When the reaction Ru(chd)(CO)2* + H2 → RuH(CO)2(chd·H)* (and then RuC8H10O2 leaves to the gas) on amorphous Al2O3 with 7.2 OH per nm², carrying the product of Ru(chd)(CO)3 → Ru(chd)(CO)2* + CO (1.11 nm² cell) is calculated with rev-vdW-DF2//r2SCAN+rVV10 (remark: not checked against measurements; one patch of a glass that a learned potential made; the saddle covers only part of the step; the saddle may be that of another motion; the slab has a lower form), the transition-state energy relative to the adsorbed state is 0.75 eV and the ΔE‡ relative to the separated reactants is 0.65 eV. When the reaction C8H11O2Si* + H* → C6H6 + C2H6O2Si* at a full inhibitor layer of trimethoxy(phenyl)silane (bound by SiPh(OMe)3 + H* → SiC8H11O2* + CH4O; 2.5 per nm²) on amorphous HfO₂ with 6.7 OH per 100 Å² of surface (1.19 nm² supercell) is calculated with HSE06-D3(BJ)//r2SCAN+rVV10 (remark: r2SCAN+rVV10 missed its lab check on layers' densities and losses; one patch of a glass that a learned potential made; other bonds change too), the activation barrier is 1.93 eV, the ΔE_rxn to the adsorbed products is -0.35 eV, the E_rxn, separated final state is -0.02 eV and the E_des of the gaseous product is 0.33 eV. We ran optB88-vdW//r2SCAN+rVV10 on the reaction [C6H5N]H* + MoO2Cl2 → [C6H5N]MoO2Cl* + HCl at a full inhibitor layer of aniline (bound by aniline → C6H6N* + ½ H2; 3.9 per nm²) on bare cubic TaN(100), distorted (1.54 nm² cell) (remark: not checked against measurements; from a constrained structure, not a true saddle; its electronic state is in doubt; the adsorbed precursor is ionized, so this holds only at about one per cell; the ideal slab's distortion is peculiar to this cell) and found that its transition-state energy relative to the adsorbed state is 2.79 eV. We ran RPBE//r2SCAN+rVV10 on the reaction SiC3H9* + Cl* → SiC2H6Cl* + CH3* at a full inhibitor layer of chlorotrimethylsilane (bound by SiMe3Cl → SiC3H9* + Cl*; 2.2 per nm²) on pristine TiN(100) (1.78 nm² supercell) (remark: r2SCAN+rVV10 missed its lab check on layers' densities and losses) and found that its activation barrier is 0.97 eV. When the reaction Hf(NMe2)4 → C8H23HfN4* + H* (by C-H scission; Hf(NMe2)4 = tetrakis(dimethylamido)hafnium) on clean Ru(101̄0) (0.92 nm² supercell) is calculated with RPBE//r2SCAN+rVV10 (remark: r2SCAN+rVV10 missed its lab check on barriers; crowded by its periodic images; its electronic state is in doubt; r2SCAN+rVV10's magnetism here may be an artefact), the transition-state energy relative to the adsorbed state is 0.33 eV and the ΔE‡ relative to the separated reactants is -0.34 eV. When the reaction Ta(NtBu)(NMe2)3 → C10H26N4Ta* + H* (by C-H scission; Ta(NtBu)(NMe2)3 = (tert-butylimido)tris(dimethylamido)tantalum) at a full inhibitor layer of aniline (bound by aniline → C6H6N* + ½ H2; 2.7 per nm²), less one molecule per cell, on clean W(110) (1.48 nm² supercell) is calculated with optB88-vdW//r2SCAN+rVV10 (remark: not checked against measurements; its electronic state is in doubt), the transition-state energy relative to the adsorbed state is 0.83 eV. When the reaction O-H* + RuO4 → O-RuO3(OH)* on Si₀.₅Ge₀.₅(100) with Si-OH and Ge-H on every dimer, zigzagging between the two sides of the row (1.22 nm² supercell) is calculated with optB88-vdW//r2SCAN+rVV10 (remark: r2SCAN+rVV10 missed its lab check on barriers; a lower path may exist; a lower, reacted state exists; an electron probably moves on adsorption; one random arrangement of the alloy), the transition-state energy relative to the adsorbed state is 0.47 eV. When the reaction Hf(MeCp)2Me2 → Hf(MeCp)Me2* + MeCp* (Hf(MeCp)2Me2 = dimethylbis(methylcyclopentadienyl)hafnium) on bare Mo(110) (1.12 nm² cell) is calculated with optB88-vdW//r2SCAN+rVV10 (remark: r2SCAN+rVV10 missed its lab check on barriers; a higher saddle may lie on the way; crowded by its periodic images; the adsorbed molecule has a nearly broken bond; the saddle covers only part of the step; the saddle may be that of another motion), the transition-state energy relative to the adsorbed state is 0.05 eV. When the reaction Ru(tmm)(CO)3 → Ru(tmm)(CO)2* + CO (Ru(tmm)(CO)3 = tricarbonyl(trimethylenemethane)ruthenium) on (110)-oriented silicon terminated with one hydrogen per topmost surface atom (1.25 nm² supercell) is calculated with ωB97M-V//r2SCAN+rVV10 (remark: r2SCAN+rVV10 missed its lab check on barriers), the transition-state energy relative to the adsorbed state is 1.70 eV and the ΔE‡ relative to the separated reactants is 1.26 eV. We ran rev-vdW-DF2//r2SCAN+rVV10 on the reaction C12H28NSi* + H2O → SiMe2(nOct)(NMe2) + OH* at a full inhibitor layer of (dimethylamino)dimethyl(octyl)silane (bound by SiMe2(nOct)(NMe2) → SiC12H28N* + ½ H2; 1.3 per nm²) on clean Cu(111) (1.48 nm² supercell) (remark: r2SCAN+rVV10 missed its lab check on layers' densities and losses; crowded by its periodic images) and found that its transition-state energy relative to the adsorbed state is 0.99 eV and its ΔE‡ relative to the separated reactants is 0.70 eV. We ran HSE06-D3(BJ)//r2SCAN+rVV10 on the reaction MoOCl3* + H2 → MoHOCl2* + HCl on native W oxide modelled as amorphous WO₃ at an OH density of 4.1 nm⁻², after the reaction O-H* + MoOCl₄ → O-MoOCl₃* + HCl (1.46 nm² supercell) (remark: not checked against measurements; one patch of a glass that a learned potential made; the precursor's own reaction is doubtful; the reference surface relaxed to a lower form) and found that its transition-state energy relative to the adsorbed state is 1.34 eV, its ΔE‡ relative to the separated reactants is 1.21 eV, its energy change of reaction from isolated reactants to adsorbed products is 0.52 eV, its ΔE_r for non-interacting reactants going to non-interacting products is 0.86 eV and its E_des of the gaseous product is 0.35 eV. We ran HSE06-D3(BJ)//r2SCAN+rVV10 on the reaction O-H* + Cu(dmap)2 → O-Cu(dmap)* + Hdmap (Cu(dmap)2 = bis(1-dimethylamino-2-propoxo)copper) on methylated amorphous SiO₂ as a model for SiOCH, with 2.8 Si–CH₃ nm⁻² and 1.4 OH nm⁻² (1.45 nm² supercell) (remark: r2SCAN+rVV10 missed its lab check on barriers; one patch of a glass that a learned potential made; the slab may have a lower form) and found that its transition-state energy relative to the adsorbed state is 0.44 eV and its ΔE‡ relative to the separated reactants is -1.09 eV. We ran ωB97M-V//r2SCAN+rVV10 on the reaction Mo(C6H6)(C6H6·H)* + H2 → Mo(C6H6·H)(H2)* + C6H6 (with the co-reactant's H-H bond parted) on non-crystalline Ta₂O₅ (OH coverage 4.7 nm⁻²) carrying the adduct of O-H* + Mo(C₆H₆)₂ → O-Mo(C₆H₆)(C₆H₆·H)* (1.27 nm² supercell) (remark: not checked against measurements; a lower path may exist; from a constrained structure, not a true saddle; one patch of a glass that a learned potential made; the slab has a lower form) and found that its transition-state energy relative to the adsorbed state is 1.05 eV and its ΔE‡ relative to the separated reactants is 0.95 eV. We ran rev-vdW-DF2//r2SCAN+rVV10 on the reaction Ru(PhEt)* + H2 → RuH(PhEt)* + H* (with that H on an atom that held the fragment) on amorphous MoO3 with 4.1 OH per nm² (a model of molybdenum's native oxide), carrying the product of Ru(PhEt)(Et-chd) → Ru(PhEt)* + Et-chd (1.46 nm² supercell) (remark: not checked against measurements; a lower path may exist; a structure isn't fully relaxed; from a constrained structure, not a true saddle; includes a rearrangement of the surface; its electronic state is in doubt; one patch of a glass that a learned potential made; the precursor's own reaction is doubtful) and found that its transition-state energy relative to the adsorbed state is 1.06 eV. When the reaction MoCl5 → MoCl4* + Cl* on Co(0001)-(1×1)-H with H in fcc sites (0.84 nm² supercell) is calculated with r2SCAN+rVV10 (remark: this method missed its lab check on barriers; a structure isn't fully relaxed; the adsorbed molecule has a nearly broken bond; the saddle may be that of another motion), the transition-state energy relative to the adsorbed state is 0.73 eV. We ran ωB97M-V//r2SCAN+rVV10 on the reaction F* + Hf(MeCp)2Me(OMe) → OMe* + Hf(MeCp)2MeF (Hf(MeCp)2Me(OMe) = methoxo(methyl)bis(methylcyclopentadienyl)hafnium) on amorphous Si3N4 with 4.3 F and 4.3 NH per nm² (1.16 nm² cell) (remark: r2SCAN+rVV10 missed its lab check on barriers; a higher saddle may lie on the way; its edge-sharing tetrahedra may be unusually reactive; one patch of a glass that a learned potential made; the slab has a lower form) and found that its transition-state energy relative to the adsorbed state is 0.98 eV and its ΔE‡ relative to the separated reactants is -0.17 eV. When the reaction Ru(dmbd)(CO)3 → Ru(dmbd)(CO)2* + CO (Ru(dmbd)(CO)3 = tricarbonyl(2,3-dimethylbutadiene)ruthenium) on H-terminated 4H-SiC(0001) (one H per surface Si atom) (0.98 nm² supercell) is calculated with HSE06-D3(BJ)//r2SCAN+rVV10 (remark: r2SCAN+rVV10 missed its lab check on barriers; on the hexagonally stacked one of this polytype's two terraces), the transition-state energy relative to the adsorbed state is 1.67 eV and the ΔE‡ relative to the separated reactants is 1.09 eV. When the reaction Ru(acac)2(CO)2 → Ru(acac)(CO)2* + acac* (Ru(acac)2(CO)2 = bis(acetylacetonato)dicarbonylruthenium) on hydroxylated monoclinic ZrO2(-111), with 4.5 bridging OH per nm² (1.33 nm² cell) is calculated with r2SCAN+rVV10 (remark: this method missed its lab check on barriers; a higher saddle may lie on the way; crowded by its periodic images; includes a rearrangement of the surface; the adsorbed molecule has a nearly broken bond), the transition-state energy relative to the adsorbed state is 1.43 eV. We ran optB88-vdW//r2SCAN+rVV10 on the reaction RuCpEt(CO)2 → Ru(C5H5)(CO)2* + Et* (RuCpEt(CO)2 = dicarbonyl(cyclopentadienyl)(ethyl)ruthenium) on wurtzite-structure (B4) CoO(0001) with 5.7 bridging OH per nm², standing in for the native oxide of cobalt (1.40 nm² supercell) (remark: r2SCAN+rVV10 missed its lab check on barriers; a lower path may exist; the saddle may be that of another motion; this method nearly closes the oxide's gap) and found that its transition-state energy relative to the adsorbed state is 1.40 eV and its ΔE‡ relative to the separated reactants is 0.60 eV. When the reaction PH2(tBu) → PH(tBu)* + H* (PH2(tBu) = (tert-butyl)phosphine) on bare Ge(100) in the p(2×2) buckled-dimer reconstruction (1.28 nm² supercell) is calculated with r2SCAN+rVV10 (remark: this method missed its lab check on barriers; a lower path may exist), the transition-state energy relative to the adsorbed state is 0.88 eV and the ΔE‡ relative to the separated reactants is -0.66 eV. We ran r2SCAN+rVV10 on the reaction O-H* + Mo(C6H6)2 → O-Mo(C6H6)(C6H6·H)* on amorphous TiO₂ with 4.1 OH per 100 Å² of surface (1.46 nm² supercell) (remark: this method missed its lab check on barriers; a lower path may exist; an electron probably moves on adsorption; one patch of a glass that a learned potential made; the adsorbed molecule is an ion; the path was followed in a higher electronic state) and found that its transition-state energy relative to the adsorbed state is 1.63 eV. We ran HSE06-D3(BJ)//r2SCAN+rVV10 on the reaction O-H* + Mo(PhEt)2 → O-Mo(PhEt)(PhEt·H)* (Mo(PhEt)2 = bis(ethylbenzene)molybdenum) on a-Si₂N₂O with NH₂, OH and NH surface densities of 1.7, 3.4 and 3.4 nm⁻² (1.18 nm² supercell) (remark: r2SCAN+rVV10 missed its lab check on barriers; a higher saddle may lie on the way; a lower path may exist; an unconfirmed saddle; its edge-sharing tetrahedra may be unusually reactive; one patch of a glass that a learned potential made; the slab has a lower form) and found that its transition-state energy relative to the adsorbed state is 1.68 eV and its ΔE‡ relative to the separated reactants is 0.59 eV. When the reaction BuSH → SBu* + H* (by S-H scission; BuSH = butanethiol) on pristine NiAl(110) (0.92 nm² supercell) is calculated with r2SCAN+rVV10 (remark: this method missed its lab check on barriers; an unconfirmed saddle), the transition-state energy relative to the adsorbed state is 0.25 eV and the ΔE‡ relative to the separated reactants is -0.72 eV.